At the hybrid DFT (HSE06) level, S on O's site in rutile SnO2 (P42/mnm) (net spin 0 μB at charge +2 and 1 μB at charge +1, in a metastable form at charge +2) (remark: one charge is never the lowest (negative U); a lower electronic state was found; one vibration describes it poorly; such barriers missed their lab check, and real ones can be far lower) shows a classical electron-capture energy barrier from the crossing of the configuration-coordinate curves, initial charge +2 of 0.26 eV and a classical activation energy for hole capture at charge +1, from the CC diagram of 0.56 eV.
According to hybrid DFT (HSE06), V_O + H near the interface of m-HfO2(001) on amorphous SiO2 (defect depth 0.7 Å from interface 1, host m-HfO2) (remark: one site in one model; shallow levels aren't counted; the passivant doesn't stay bonded at the defect; includes a wider rearrangement of the stack; its rebonding leaves an atom further out short of a bond; its depth differs with its charge) has a stable charge q for E_F at the VBM of monoclinic HfO2 of 3 e and a charge state of lowest formation energy, Fermi level at the CBM of monoclinic HfO2 of -1 e.